When the neutral point defect V(Zn) in orthorhombic Rh2ZnB [Cmcm, no. 63] is calculated with r2SCAN, the change of the net moment by a vacancy is 0.00 μB.
When the neutral point defect V(Ag) in monoclinic Ag3In(PO4)2 [C2/m, no. 12] is calculated with r2SCAN, the change of the net moment by a vacancy is 0.95 μB.
We ran r2SCAN on the neutral point defect V(Sr) in rock-salt strontium monotelluride and found that its change of the net moment by a vacancy is 1.16 μB.
We ran r2SCAN on the neutral point defect V(O) in trigonal Co4Ta2O9 [P-3c1, no. 165] and found that its change of the net moment by a vacancy is 2 μB.